Calculated properties

| crystal | space group | functional | narrowing of HSE06's band gap by spin-orbit coupling [eV] |
|---|---|---|---|
| GeMo2Te5 | P3m1 | HSE06 with spin-orbit coupling | 0.35 |
| tungsten(VI) dioxydiiodide (WO2I2) | I4/mmm | HSE06 with spin-orbit coupling | 0.00 |